In-Ga-O in the amorphous phase (In:Ga at. ratio 1:1), O atom (bonded to 2 In and 1 Ga; 3.61 Å from the defect) at interstitial H (charge +1; as a hydroxyl; nearest metals Ga at 2.4 Å, Ga at 2.4 Å, In at 2.8 Å, In at 2.9 Å and Ga at 3.0 Å) | r2SCAN (remark: not checked against measurements; a learned potential made the glass; includes a lasting rearrangement of the glass; without the cell's charged background, about 0.2 eV higher per unit of positive charge; with the core hole its sign may differ) | O 1s binding energy shift without final-state effects, relative to the O average in the defect-free film: -0.11 eV | change in the atom's initial-state O 1s binding energy on introducing the defect: -0.04 eV